- SrCu2GeS4 [Pmn2_1]: DFT (r2SCAN) nearest neighbours (Ge–S) 2.22 Å, nearest neighbours (Cu–S) 2.30 Å, nearest neighbours (Sr–S) 2.85 Å
- HfNi5P2 [Immm]: DFT (r2SCAN) nearest neighbours (Ni–P) 2.12 Å, nearest neighbours (Hf–P) 2.75 Å
- HfFe6Ge6 [Immm]: DFT (r2SCAN) nearest neighbours (Fe–Ge) 2.48 Å, nearest neighbours (Ge–Ge) 2.57 Å, nearest neighbours (Hf–Ge) 2.76 Å
- Sr3Co4Sn4 [I-43m]: DFT (r2SCAN) nearest neighbours (Co–Co) 2.57 Å, nearest neighbours (Co–Sn) 2.60 Å, nearest neighbours (Sr–Sn) 3.29 Å
- NaPuAs2O7 [P1]: DFT (r2SCAN) nearest neighbours (As–O) 1.67 Å, nearest neighbours (Pu–O) 1.81 Å, nearest neighbours (Na–O) 2.28 Å
- YPdSi [Imm2]: DFT (r2SCAN) nearest neighbours (Pd–Si) 2.50 Å, nearest neighbours (Y–Pd) 2.91 Å, nearest neighbours (Y–Si) 2.95 Å
- Pd6In2P [P-62m]: DFT (r2SCAN) nearest neighbours (Pd–P) 2.39 Å, nearest neighbours (Pd–In) 2.73 Å
- Nb3VMo8 [Immm]: DFT (r2SCAN) nearest neighbours (Mo–Mo) 2.69 Å, nearest neighbours (Nb–Mo) 2.73 Å, nearest neighbours (V–Mo) 2.74 Å
- NiRh3Al4 [P4/mmm]: DFT (r2SCAN) nearest neighbours (Ni–Al) 2.50 Å, nearest neighbours (Rh–Al) 2.57 Å
- Li4ErTm3Te8 [R-3m]: r2SCAN+rVV10 nearest neighbours (Li–Te) 3.01 Å, nearest neighbours (Tm–Te) 3.03 Å, nearest neighbours (Er–Te) 3.04 Å
- NaFeGaH6 [P312]: DFT (r2SCAN) nearest neighbours (Fe–H) 1.57 Å, nearest neighbours (Ga–H) 1.84 Å, nearest neighbours (Na–H) 2.20 Å
- Sc3CuGa5 [P-62m]: DFT (r2SCAN) nearest neighbours (Ga–Ga) 2.56 Å, nearest neighbours (Cu–Ga) 2.57 Å, nearest neighbours (Sc–Cu) 2.74 Å
- SrY(BO3)2 [C2/c]: DFT (r2SCAN) nearest neighbours (B–O) 1.36 Å, nearest neighbours (Y–O) 2.25 Å, nearest neighbours (Sr–O) 2.53 Å
- TlCu2RuCl8 [P-1]: r2SCAN+rVV10 nearest neighbours (Cu–Cl) 2.23 Å, nearest neighbours (Ru–Cl) 2.29 Å, nearest neighbours (Tl–Cl) 3.10 Å
- NaFeP2O6F2 [P2_1/c]: r2SCAN+U nearest neighbours (P–O) 1.50 Å, nearest neighbours (P–F) 1.57 Å, nearest neighbours (Fe–O) 1.96 Å, nearest neighbours (Na–F) 2.25 Å
- Tl2NpI2Cl4 [C2/m]: r2SCAN+rVV10 nearest neighbours (Np–Cl) 2.59 Å, nearest neighbours (Np–I) 3.02 Å, nearest neighbours (Tl–Cl) 3.32 Å